HfZr3Fe8 (No. 160) / DFT-r2SCAN / hafnium 5d density of states at the Fermi energy per eV per hafnium atom 0.47 / zirconium 4d density of states at the Fermi energy per eV per zirconium atom 0.51 / iron 3d density of states at the Fermi energy per eV per iron atom 0.41
K2TlTeS (No. 11) / r2SCAN+rVV10 / thallium 6s density of states at the Fermi energy per eV per thallium atom 0.15 / thallium 6p density of states at the Fermi energy per eV per thallium atom 0.060 / tellurium 5s density of states at the Fermi energy per eV per tellurium atom 0.014 / tellurium 5p density of states at the Fermi energy per eV per tellurium atom 0.25 / sulfur 3p density of states at the Fermi energy per eV per sulfur atom 0.083